DFT results

With ωB97M-V//r²SCAN+rVV10, we obtain for the etch step HBr(g) → Br (on 1 Hf) + H (on 1 O) (HBr splitting its H-Br bond, starting over Hf and O) on hydroxylated m-HfO2(-111) with 2.3 terminal and 2.3 bridging OH/nm² (1.31 nm² cell) (remark: not checked against measurements) a binding energy of the reactant on the surface before reaction (negative if bound) of -0.55 eV and a ΔE from the separated reactants to the product of -1.72 eV.